Computed values

Compound	Space group	Method	Remark	Energy of mixing from Ti3WCo2 and Nb3WCo2 in the P4/mmm structure [meV/atom]
tetragonal TiNb2WCo2	I4mm	SevenNet-0 (machine-learned potential)	doubtful: the cell and its end members may not have kept one structure	3.356